Crystal	Symmetry	Case	Functional	Remark	Result
BeZn3Se4	Pm	under biaxial strain of +1.6% in the (010) plane	r2SCAN meta-GGA	-	calculated smallest direct gap 2.162 eV
ordered LiAlSe0.5S1.5	C2	-	HSE06 hybrid DFT	-	calculated smallest direct gap 4.358 eV
Zr2PtPdAl2	P-6m2	-	PET-OMAD-S (machine-learned potential)	-	elastic constant C44 40.25 GPa; Poisson's ratio (Hill average) 0.342; longitudinal speed of sound in a polycrystal 4.738 km/s; transverse speed of sound in a polycrystal 2.319 km/s; elastic Debye temperature 302.7 K
Sc4Zr2In2ON	I4/mmm	-	HSE06 hybrid DFT	-	calculated band gap 0.0 eV
MoNiAl2	P4/mmm	-	HISS	-	calculated band gap 0.0 eV
InB3Sb2As2	Amm2	-	SevenNet-0 (machine-learned potential)	-	volume 19 Å³/atom
ordered Na0.5Cs0.5SrCl3	R3	-	DFT (PBEsol)	doubtful	hole mass (harmonic mean over directions) 2.639 m_e
ordered LaZnAl2Si0.5Ge0.5	Amm2	-	PET-OMAD-S (machine-learned potential)	-	transverse speed of sound in a polycrystal 2.295 km/s; elastic Debye temperature 287.0 K
germanium(IV) selenide	I4/mcm	lattice fixed to that of PbSe2	DFT-LDA	-	density of states within about 0.2 eV of the Fermi level 0.137 states/eV per atom
PtPbPO6	P312	-	r2SCAN meta-GGA	-	volume 12 Å³/atom
ordered Pb2CdSe2.5Te0.5	P-3m1	-	DFT (PBEsol)	-	lowest optical phonon at the zone centre (negative if imaginary) 28.77 cm⁻¹
Rb2PtSe2	Immm	under biaxial strain of +1.2% in the (100) plane	r2SCAN meta-GGA	-	energy relative to the unstrained cell 1.525 meV/atom; mean in-plane stress, positive in tension 0.670 GPa